Cu(i)× in Si7C (P-43m) (32-atom cell) was studied in r2SCAN, where its largest host-atom relaxation distance equals 0.069 angstrom. Within PBE+D3(BJ), B(i)× in vanadium diselenide (P-3m1) (under +1.5% of biaxial strain in the (0001) plane, 24-atom cell) is found to have a largest host-atom relaxation distance of 0.320 angstrom. N(i)× in GaAlN2 (C222) (under -1.5% of biaxial strain in the (110) plane ({100} on the underlying cubic axes), 32-atom cell) was studied in PBEsol, where its largest host-atom relaxation distance equals 0.658 angstrom. A neutral C interstitial in Ga4C3 (R-3m) (28-atom cell) was studied in PBE, where its largest host-atom relaxation distance equals 0.712 angstrom.